DFT results

[HSE06] Cu1 Pd1 Sc1 in Cmcm, neutral Sc on the Cu site, 36-atom host supercell: density of states within about 0.4 eV of the Fermi level = 0.485 states/eV per atom
[optB88-vdW] MgGeAs2 in I-42d: computed widest gap near the Fermi level = 0.689 eV, computed gap between filled and empty levels = 0.689 eV